| Formula | System | Functional | Remark | Ionization potential (IP) [eV] |
|---|---|---|---|---|
| As4S3Se3 | sheet | TPSS | doubtful | 5.5 |
| WMoSe4 | sheet | DFT (LDA) | - | 5.5 |
| HfZrS4 | sheet, +3% biaxial strain in its plane | PBE0@PBE | - | 7.5 |
| MoTe$_{4}$Br | isolated sheet, uniaxial ΔL/L$_{0}$ = +2% along the in-plane direction orthogonal to a shortest lattice vector | HSE06@PBE | - | 5.3 |
| WS2 | sheet, +1.5% biaxial strain in its plane | revPBE | - | 5.4 |
| Al$_{2}$BN$_{3}$ | isolated sheet | PBE+D3 | - | 5.3 |
| GeBiSbS4 | sheet | DFT-PBE | - | 5.9 |
| BN | isolated sheet | DFT (LDA) | - | 6.1 |